r²SCAN predicts that the Ga_Hf–H_i complex in HfZrO4 [No. 7] (polar orthorhombic phase, Hf and Zr in alternate (001) planes, charge 0, C1 symmetry, local vibrational mode: the highest of 2, mainly a stretch of O-H) has a H→D isotope shift of the defect's harmonic vibrational frequency of -944.4 cm⁻¹, a ratio of harmonic wavenumbers before and after replacing the H atom in the defect with deuterium of 1.375 and a harmonic isotopic shift on replacing ¹⁶O with ¹⁸O at a site 0.98 Å from the defect's H of -10.8 cm⁻¹.
r²SCAN predicts that the Si_Ga–N_i complex in wurtzite GaN [No. 186] (charge 0, Cs symmetry, local vibrational mode: the 8th highest of 11, in a phonon gap) (remark: its lab check passed, but had no case like this) has a harmonic wavenumber shift Δν for ¹⁵N-for-¹⁴N substitution at the defect's nitrogen atom of -2.1 cm⁻¹ and a ²⁸Si→³⁰Si isotope shift of the harmonic frequency for the defect's Si atom of -0.7 cm⁻¹.
r²SCAN gives the Ti_Si–O_i complex in 4H-SiC [No. 186] (4H polytype, charge 0, Cs symmetry, local vibrational mode: the 2nd highest of 2, in a phonon gap) (remark: its lab check passed, but had no case like this; the structure may be metastable in r2SCAN) a Δω_harm (¹⁶O → ¹⁸O at the defect O) of -6.8 cm⁻¹ and a change in harmonic vibrational frequency when carbon-13 replaces one carbon-12 atom 1.40 Å from the defect's oxygen of -11.1 cm⁻¹.
r²SCAN gives the C_O–Si_Zr complex in m-ZrO2 (charge +4, at a 3-fold site of O, C1 symmetry, local vibrational mode: the 2nd highest of 3, mainly a stretch of O-C) (remark: its lab check passed, but had no case like this) a ¹²C→¹³C isotope shift of the harmonic frequency for the defect's C atom of -35.2 cm⁻¹ and a harmonic isotopic shift on replacing ¹⁶O with ¹⁸O at a site 1.30 Å from the defect's C of -22.9 cm⁻¹.
r²SCAN gives C_i in diamond cubic Si (charge -1, Cs symmetry, local vibrational mode: the highest of 2) a ¹²C→¹³C isotope shift of the harmonic frequency for the defect's C atom of -31.9 cm⁻¹.
r²SCAN gives the Si_Hf–N_i complex in monoclinic HfO2 (charge +2, C1 symmetry, local vibrational mode: the highest of 4) (remark: its lab check passed, but had no case like this) a harmonic wavenumber shift Δν for ¹⁵N-for-¹⁴N substitution at the defect's nitrogen atom of -28.2 cm⁻¹ and a ²⁸Si→³⁰Si isotope shift of the harmonic frequency for the defect's Si atom of -1.4 cm⁻¹.
r²SCAN gives a vacancy of In next to interstitial H in InGaZnO4 [P2/m] (Ga and Zn ordered in rows, charge -2, Cs symmetry, local vibrational mode: the 2nd highest of 3, a bend or wag of H across its bond to O) a harmonic isotopic shift on replacing ¹⁶O with ¹⁸O at a site 0.98 Å from the defect's H of -4.0 cm⁻¹.
r²SCAN gives the C_N–C_Si complex in beta-Si3N4 (charge +1, C1 symmetry, local vibrational mode: the 3rd highest of 4, in a phonon gap) (remark: its lab check passed, but had no case like this; the structure may be metastable in r2SCAN; less sure, as it changed much in a smaller cell; may lie within the host's longitudinal optical band) a harmonic vibrational frequency shift on substituting ¹³C for both ¹²C atoms of the defect of -7.9 cm⁻¹.